Simulation summary

DFT (r2SCAN) predicts that Zn substituting for Al (next to 3 Ga, 2 Ge and 5 W) in W3GaAl3Ge2 (space group C2) (1 in 9) has a lattice parameter a of 4.835 angstrom, a lattice parameter b of 8.362 angstrom, a c-axis length of 6.662 angstrom, an average bond length at the dopant site (10 nearest neighbors) of 2.729 angstrom and an atomic volume change ΔΩ/Ω0 of 0.015 %. hybrid DFT (HSE06) gives a (110)-oriented AlCoNbNi surface (space group F-43m) (6.3 Å thin film) (remark: doubtful: it includes the strain energy of another functional's geometry) a surface energy of 2.28 J m⁻². hybrid DFT (HSE06) predicts that SrRh6As4 (space group P-6m2) has an average DOS within approximately ±0.4 eV of the Fermi level of 0.353 states/eV per atom. DFT (r2SCAN) predicts that Cu4Hf3Si4 (space group C2/m) has a lattice parameter a of 7.432 angstrom, a lattice parameter b of 12.94 angstrom and a c-axis length of 3.897 angstrom.